First-principles data

crystal  symmetry  system  method  remark  result
ZrSSe  Pmn2_1, #31  neutral S vacancy (site 2 of 2), 24-atom cell  SOGGA  doubtful: the moment doesn't fit the electron count, so bands are partly filled on this k-mesh  net spin magnetic moment per cell 1.774 Bohr magnetons; largest on-site spin moment 0.244 Bohr magnetons
Cu2ZnGeTe4  I-4, #82  Zr-on-Zn substitution, 1 in 4  PBEsol  doubtful  net spin magnetic moment per cell 0.370 Bohr magnetons; largest on-site spin moment 0.161 Bohr magnetons
MgLa2GeO6  R-3, #148  Cu-on-Mg substitution, 1 in 4  PBEsol  -  net spin magnetic moment per cell 1 Bohr magnetons; largest on-site spin moment 0.621 Bohr magnetons
MgCd4ZnTe6  P3m1  Ag substituting for Cd (site 3 of 4), 1 in 12  LDA  doubtful  net spin magnetic moment per cell 0.349 Bohr magnetons; largest on-site spin moment 0.035 Bohr magnetons
NaZnP  P6_3/mmc, #194  Li-on-Zn substitution, 1 in 8  PBEsol  doubtful  net spin magnetic moment per cell 0.142 Bohr magnetons; largest on-site spin moment 0.021 Bohr magnetons
ZnMn3O7  R-3, #148  neutral Mn self-interstitial, 44-atom cell  PBEsol  not the ground state  net spin magnetic moment per cell 39 Bohr magnetons; largest on-site spin moment 3.970 Bohr magnetons
Li2CaMgCl6  R3, #146  Ag-on-Mg substitution, 1 in 4  PBEsol  -  net spin magnetic moment per cell 1 Bohr magnetons; largest on-site spin moment 0.357 Bohr magnetons
Fr2AgInCl6  Fm-3m  Zn substituting for In, 1 in 4  r2SCAN0  doubtful  net spin magnetic moment per cell 1 Bohr magnetons
YScO2  R-3m, #166  vanadium-on-Sc substitution, 1 in 7  TM  doubtful  net spin magnetic moment per cell 1.999 Bohr magnetons
CdZn4Se2Te3  Cm  Bi substituting for Te (next to 3 Cd and 1 Zn), 1 in 9  r²SCAN  doubtful: the moment doesn't fit the electron count, so bands are partly filled on this k-mesh  net spin magnetic moment per cell 0.556 Bohr magnetons; largest on-site spin moment 0.123 Bohr magnetons
La3NiAlS7  P63  Bi substituting for Ni, 1 in 4  PBEsol  not the ground state  net spin magnetic moment per cell 5 Bohr magnetons; largest on-site spin moment 1.166 Bohr magnetons
Y2CdSe4  I41/amd  Sb substituting for Se, 1 in 16  HSE06  doubtful  net spin magnetic moment per cell 1 Bohr magnetons